DFT results

ZrSiC2 (P3m1) / r2SCAN meta-GGA / min. optical phonon freq. at Γ (imag. as negative) 177.0 cm⁻¹ / orientation-averaged phonon thermal conductivity at 300 K 43.20 W/(m·K) / lattice contribution to the thermal conductivity normal to the c axis at 300 K 49.18 W/(m·K) / c-axis lattice thermal conductivity at 300 K 31.25 W/(m·K) / directionally averaged lattice thermal conductivity at 300 K without isotope scattering 46.41 W/(m·K)
Ni2AuPtSi2 (P3m1) / DFT (PBEsol) / min. optical phonon freq. at Γ (imag. as negative) 83.63 cm⁻¹ / phonon-limited basal-plane resistivity at 300 K 12.44 μΩ-cm / phonon-limited resistivity along the c axis at 300 K 25.70 μΩ-cm / electron-phonon coupling strength λ 0.402 / 300 K electron mean free path 9.465 nm